Calculated properties

TPSS predicts that BiSb3Se4Te2 (space group Pm) (-3% biaxial strain in the (001) plane) has a calculated smallest direct gap of 0.378 eV.
DFT-PBEsol predicts that YNbMo2 (space group P2/m) has a density of states within about 0.2 eV of the Fermi level of 1.000 states/eV per atom.